| formula | space group | system | functional | remark | result | experimental value |
|---|---|---|---|---|---|---|
| Sc2PbP | R-3m, No. 166 | - | r²SCAN+rVV10 | - | bulk modulus 78 GPa | - |
| YRhO3 | Pnma, No. 62 | - | r²SCAN+rVV10 | - | bulk modulus 211 GPa | - |
| lithium copper vanadate | Imma, No. 74 | (0 0 1) slab | r2SCAN | - | E_surf 0.47 J/m² | - |
| Y2Co7 | R-3m | - | r2SCAN | - | maximum on-site magnetic moment 1.88 μB; saturation magnetic polarisation J_s 0.92 T; absolute spin polarisation at the Fermi level 65 %; FM stabilisation energy against the most favourable competing order 29 meV per magnetic atom | Y2Co7 (phase not stated): saturation moment per atom = 0.822 μB |
| GaSn2As | I-42d | - | r²SCAN+rVV10 | - | bulk modulus 53 GPa | - |
| olivine-type CaYGaO4 | - | - | a search for hops corrected in HSE06 (with a learned potential, which alone relaxed some or all structures) | - | E_m (Cu_i, lowest-barrier path, HSE06) 0.762 eV | - |
| Ba2CoO4 | P21/c, No. 14 | (0 0 1) slab | the study of adsorption in HSE06 (starting from r²SCAN's structures) | - | adsorption energy E_ads of NH3 calculated with the HSE06 hybrid functional -0.60 eV | - |
| YbVO3 | Pnma | - | HSE06 | - | calculated E_g (direct) 1.42 eV | - |
| GaSb | P4/nmm | (103) surface | r²SCAN+rVV10 | - | E_vac − E_F 4.58 eV | GaSb (cubic, F-43m): work function = 4.76 eV (300 K) |
| ordered In1.5Ga0.5O3 | Ia-3, No. 206 | interstitial hydrogen (H_i) | a hydrogen-like model (on r²SCAN's band mass) | a hydrogen-like estimate | defect donor level below the conduction band edge 0.02 eV; deepest defect level measured from the nearest band edge 0.02 eV | - |
| Sr7Mg16CrO24 | Cm, No. 8 | - | r2SCAN | the magnetic order is undecided | maximum on-site magnetic moment 3.00 μB; saturation magnetic polarisation J_s 0.08 T; FM stabilisation energy against the most favourable competing order 0.0 meV per magnetic atom | - |
| Cu2VO3(PO4) | Cm, No. 8 | (0 1 0) slab | r²SCAN+U+rVV10 | - | E_surf 0.89 J/m² | - |
| Ru4Rh3 | P63/m, No. 176 | - | r2SCAN | - | formation energy per atom 0.00 eV per atom | - |
| Lu16Bi15AuO48 | P1, No. 1 | - | r2SCAN | - | net magnetic moment μ 0.03 μB/atom | - |
| AlSiCN | P3m1, No. 156 | - | r2SCAN | - | crystal density 3.24 g/cm^3; energy relative to competing phases 38 meV atom⁻¹; energy of cohesion 6.09 eV per atom | - |
| Cu2Sn | P63/mmc, No. 194 | - | r2SCAN | - | formation energy per atom 0.22 eV per atom | - |